According to HSE06 on r2SCAN geometries, an O atom (bonded to 4 In; to 3 In without the defect; 2.60 Å from the defect) at an O vacancy holding two H (charge 0; as two H on metals; the missing O was bonded to 4 In; nearest metals In at 1.9 Å, In at 2.1 Å, In at 2.4 Å, In at 2.6 Å and In at 3.4 Å) in amorphous In-Zn oxide (In:Zn = 2:1) (remark: such values missed their lab check; a learned potential made the glass) has a ¹⁷O quadrupolar coupling constant C_Q of -3.70 MHz. According to r2SCAN + T-matrix and Boltzmann transport, Al in an interstitial position in tetragonal GeO₂ (net charge +3 per defect, number density 1 x 10^20/cm^3, scattering by free charge carriers excluded) (remark: this method missed its lab check on dopants that give free carriers; the defect's scattering is probably a little low) has an average rate of phonon scattering by defects at 1.5 THz from bond-stiffness changes alone of 4.6 ns⁻¹, an average rate of phonon scattering by defects at 2 THz from bond-stiffness changes alone of 17 ns⁻¹, an average rate of phonon scattering by defects at 3 THz from bond-stiffness changes alone of 100 ns⁻¹, an average rate of phonon scattering by defects at 4 THz from bond-stiffness changes alone of 290 ns⁻¹, an average rate of phonon scattering by defects at 6 THz from bond-stiffness changes alone of 160 ns⁻¹ and an average rate of phonon scattering by defects at 8 THz from bond-stiffness changes alone of 160 ns⁻¹. According to TASK, substitutional N on an O site near the amorphous HfO₂/amorphous InGa₃Zn₂O₈ interface (d = 1.5 Å from interface 1 into a-InGa₃Zn₂O₈, first shell 2 Ga / 1 Hf) (remark: one site in one model; a nearby site is lower; a lower state of another sort isn't counted; includes a wider rearrangement of the stack; not converged with the cell's size; an unsure charge correction; the same calculation in HSE06 missed its lab check) has a spacing of the (q/q−1) and (q+1/q) charge transition levels, U_eff = ε(q/q−1) − ε(q+1/q), at q = +2 of -1.60 eV. At the G0W0@ωB97X-D3(BJ)//ωB97X-D3(BJ) level, gaseous HfF4 (name: hafnium tetrafluoride) (remark: not checked against measurements) shows a binding energy of occupied level 1 counted down from the HOMO, degenerate levels counted once of 15.4 eV, a binding energy of occupied level 2 counted down from the HOMO, degenerate levels counted once of 16.5 eV, a binding energy of occupied level 3 counted down from the HOMO, degenerate levels counted once of 16.6 eV and a binding energy of occupied level 4 counted down from the HOMO, degenerate levels counted once of 36.6 eV. According to PBEsol at r2SCAN's lattice, a complex of Mg incorporated on the Ti sublattice and H in an interstitial position in tetragonal TiSrO₃ [I4/mcm] (charge state -1, Cs symmetry) (remark: the perfect host has unstable modes in r2SCAN) has a hydrogen–oxygen bond distance in the defect center of 0.993 Å, a H...O separation between the hydrogen of the defect and the closest acceptor it points towards of 1.803 Å and a ⟨d(Mg–O)⟩ over 4 O neighbors of the defect Mg of 2.007 Å. According to PBE0-D3(BJ)/SMD//B3LYP-D4 with 12 explicit outer waters, the aqueous-phase deprotonation [Zr(C₄H₄O₆)(H₂O)₆]²⁺ → [Zr(C₄H₄O₆)(OH)(H₂O)₄]⁺ + H⁺ + H₂O (ligand, in any protonation state: L-tartrate) (remark: the same calculation in ωB97M-V/SMD missed its lab check; the method's mean absolute error on like measurements is 2.2 log units) has a pKa (25 °C) of 2.5. At the rev-vdW-DF2 level, a 2% biaxially compression-strained free-standing 2H-WSe₂ monolayer carrying a single Cl adatom (remark: its spin or shape changed in this method; not checked against measurements) shows an E^f[D^0] with Cl₂(g) as the reservoir of 0.22 eV. At the HSE06 on r2SCAN geometries level, an O atom (bonded to 1 In, 1 Ga and 1 Zn at 1.88 to 2.12 Å) in In-Ga-Zn oxide (amorphous, 2:3:1 metal atomic ratio) (pristine, quenched model 3) (remark: such values missed their lab check; a learned potential made the glass) shows a ¹⁷O quadrupolar coupling constant C_Q of -3.75 MHz.